Simulation summary

| compound | symmetry | system | theory | isotropic hyperfine interaction with the oxygen-17 nucleus [MHz] | anisotropic part b of the ¹⁷O hyperfine interaction (A∥ = a_iso + 2b) [MHz] | electric quadrupole interaction constant eQV_zz/h of O-17 [MHz] | quadrupole asymmetry parameter | atomic spin population (Voronoi partitioning) [electrons] | site-projected net spin of s character (PAW sphere) [electrons] |
|---|---|---|---|---|---|---|---|---|---|
| monoclinic HfO2 | P21/c | Ca on Hf's site next to interstitial Cu, charge 0, spin 1/2, about C1 symmetry, nucleus: O with 1 Cu at 1.93 Å and 3 Hf at 2.14 to 2.21 Å, 1.93 Å from the atom with the most spin | HSE06 | -32.5 | -15.6 | -2.92 | 0.56 | 0.084 | 0.004 |